{"formula": "Si₄TaTi", "sg": "P2/c", "xc": "DFT (r2SCAN)", "D(E) averaged from about 0.4 eV below to about 0.4 eV above E_F [states/eV per atom]": 0.267}
{"formula": "CdI2-type ferrous iodide", "xc": "rev-vdW-DF2", "D(E) averaged from about 0.4 eV below to about 0.4 eV above E_F [states/eV per atom]": 1.032, "maximum site-projected spin moment [μB]": 3.339, "experiment": "ordered moment = 3.7 μB (CdI2 type, for Fe)"}
{"formula": "IrPd2NiGe2", "sg": "P21/m", "case": "neutral Pd-on-Ge antisite (next to 3 Ir, 1 Ni and 5 Pd), 24-atom cell", "xc": "DFT-PBE", "D(E) averaged from about 0.4 eV below to about 0.4 eV above E_F [states/eV per atom]": 0.563}
{"formula": "fluorite-type niobium dihydride", "sg": "Fm-3m", "xc": "DFT-PBE", "D(E) averaged from about 0.4 eV below to about 0.4 eV above E_F [states/eV per atom]": 0.366}
{"formula": "CoFe₂Ni₃Pt₂", "sg": "C2/m", "xc": "r2SCAN+rVV10", "D(E) averaged from about 0.4 eV below to about 0.4 eV above E_F [states/eV per atom]": 0.542, "electron spin polarization in an energy window around E_F [%]": -49.64, "maximum site-projected spin moment [μB]": 3.304}
{"formula": "zirconium trialuminide", "sg": "C2/m", "xc": "DFT (r2SCAN)", "D(E) averaged from about 0.4 eV below to about 0.4 eV above E_F [states/eV per atom]": 0.252}
{"formula": "La₈Te", "sg": "P-62m", "xc": "DFT-PBEsol", "D(E) averaged from about 0.4 eV below to about 0.4 eV above E_F [states/eV per atom]": 1.401}
{"formula": "ScOs2", "sg": "P63/mmc", "xc": "DFT (r2SCAN)", "D(E) averaged from about 0.4 eV below to about 0.4 eV above E_F [states/eV per atom]": 0.838}
{"formula": "rhombohedral Sb", "sg": "R-3m", "case": "neutral H interstitial, 32-atom cell", "xc": "DFT-PBEsol", "D(E) averaged from about 0.4 eV below to about 0.4 eV above E_F [states/eV per atom]": 0.281}
{"formula": "NiPd", "sg": "R-3m", "xc": "DFT (LDA)", "D(E) averaged from about 0.4 eV below to about 0.4 eV above E_F [states/eV per atom]": 1.587, "electron spin polarization in an energy window around E_F [%]": -51.47, "maximum site-projected spin moment [μB]": 0.764}
{"formula": "CNTi₂", "sg": "Imm2", "xc": "DFT-PBEsol", "remark": "doubtful", "D(E) averaged from about 0.4 eV below to about 0.4 eV above E_F [states/eV per atom]": 0.615}
{"formula": "CHfN₂Zr₂", "sg": "P3m1", "case": "H_N center (next to 3 Hf and 3 Zr), substitution level 1/8", "xc": "DFT-PBEsol", "D(E) averaged from about 0.4 eV below to about 0.4 eV above E_F [states/eV per atom]": 0.288}
{"formula": "AgCuNiSn", "sg": "F-43m", "case": "Sb_Sn center, substitution level 1/8", "xc": "DFT-PBEsol", "D(E) averaged from about 0.4 eV below to about 0.4 eV above E_F [states/eV per atom]": 0.400}
{"formula": "fcc nickel", "xc": "DFT-PBE", "D(E) averaged from about 0.4 eV below to about 0.4 eV above E_F [states/eV per atom]": 1.520, "electron spin polarization in an energy window around E_F [%]": -69.39, "maximum site-projected spin moment [μB]": 0.698, "experiment": "ordered moment = 0.6 μB (fcc, for Ni, 0 K, neutron diffraction)"}
{"formula": "S₃SeWZr", "sg": "P3m1", "xc": "r2SCAN+D3(BJ)", "D(E) averaged from about 0.4 eV below to about 0.4 eV above E_F [states/eV per atom]": 0.193}
{"formula": "MnP-type nickel monogermanide", "case": "Fe_Ni center, Fe doping level: 25%", "xc": "DFT (r2SCAN)", "D(E) averaged from about 0.4 eV below to about 0.4 eV above E_F [states/eV per atom]": 0.349, "electron spin polarization in an energy window around E_F [%]": -16.24, "net spin magnetisation per cell [μB]": 1.273, "maximum site-projected spin moment [μB]": 1.628}
{"formula": "ScZr", "sg": "P3m1", "case": "neutral Sc vacancy (site 2 of 5), 40-atom cell", "xc": "rSCAN", "D(E) averaged from about 0.4 eV below to about 0.4 eV above E_F [states/eV per atom]": 1.325}
{"formula": "NbO₈Ta₂W", "sg": "Pmmm", "xc": "DFT-PBE", "D(E) averaged from about 0.4 eV below to about 0.4 eV above E_F [states/eV per atom]": 0.430}
{"formula": "AlB2-type titanium diboride", "case": "Cᵢ× center, 24-atom host supercell", "xc": "DFT (r2SCAN)", "D(E) averaged from about 0.4 eV below to about 0.4 eV above E_F [states/eV per atom]": 0.174}
{"formula": "BiH₆Na", "sg": "R-3", "case": "ε_biaxial = -1.5%, strain plane (0001)", "xc": "PBE+D3(BJ)", "D(E) averaged from about 0.4 eV below to about 0.4 eV above E_F [states/eV per atom]": 0.071}
{"formula": "Hf4Ti3N7", "sg": "R-3m", "case": "P substituting for N (site 3 of 4), 4.76% P", "xc": "DFT (r2SCAN)", "D(E) averaged from about 0.4 eV below to about 0.4 eV above E_F [states/eV per atom]": 0.353}
{"formula": "Ti2TaNiPd2Ge3", "sg": "Amm2", "xc": "DFT (LDA)", "D(E) averaged from about 0.4 eV below to about 0.4 eV above E_F [states/eV per atom]": 0.619}
{"formula": "CClGa", "sg": "P-3m1", "case": "Gaᵢ× center, 24-atom host supercell", "xc": "rev-vdW-DF2", "D(E) averaged from about 0.4 eV below to about 0.4 eV above E_F [states/eV per atom]": 0.146}
{"formula": "Al₆Co₅Ru", "sg": "P4/mmm", "case": "Fe_Co center (site 1 of 3), substitution level 1/10", "xc": "DFT (LDA)", "D(E) averaged from about 0.4 eV below to about 0.4 eV above E_F [states/eV per atom]": 0.497}
{"formula": "FN₂RbW", "sg": "P4/mmm", "xc": "DFT-PBEsol", "D(E) averaged from about 0.4 eV below to about 0.4 eV above E_F [states/eV per atom]": 0.351}
{"formula": "S₈Ti₅", "sg": "C2/m", "xc": "DFT-PBEsol", "D(E) averaged from about 0.4 eV below to about 0.4 eV above E_F [states/eV per atom]": 0.524}
{"formula": "C₃GeSi₄", "sg": "P-4m2", "xc": "r2SCAN+SOC", "D(E) averaged from about 0.4 eV below to about 0.4 eV above E_F [states/eV per atom]": 0.138}
{"formula": "SSeTi", "sg": "P3m1", "case": "Sb_Se center (site 2 of 3), Sb doping level: 16.7%", "xc": "DFT (LDA)", "D(E) averaged from about 0.4 eV below to about 0.4 eV above E_F [states/eV per atom]": 0.349}
{"formula": "Al₁₂W", "sg": "Im-3", "case": "Hᵢ× center, 26-atom host supercell", "xc": "DFT-PBEsol", "D(E) averaged from about 0.4 eV below to about 0.4 eV above E_F [states/eV per atom]": 0.287}
{"formula": "Co₇Fe₉", "sg": "Pm-3m", "case": "Mn_Fe center (next to 8 Fe), Mn doping level: 11.1%", "xc": "DFT (LDA)", "D(E) averaged from about 0.4 eV below to about 0.4 eV above E_F [states/eV per atom]": 0.709, "electron spin polarization in an energy window around E_F [%]": -28.24, "net spin magnetisation per cell [μB]": 36.7, "maximum site-projected spin moment [μB]": 2.809}
{"formula": "Mg₄P₂Se", "sg": "P4/mmm", "case": "V_Mg× center (next to 2 P and 2 Se), 28-atom host supercell", "xc": "PBE+D3(BJ)", "D(E) averaged from about 0.4 eV below to about 0.4 eV above E_F [states/eV per atom]": 0.450}
{"formula": "rutile vanadium(IV) oxide", "case": "Vac_O× center, 24-atom host supercell", "xc": "DFT (LDA)", "D(E) averaged from about 0.4 eV below to about 0.4 eV above E_F [states/eV per atom]": 0.627, "electron spin polarization in an energy window around E_F [%]": 15.55, "maximum site-projected spin moment [μB]": 0.444}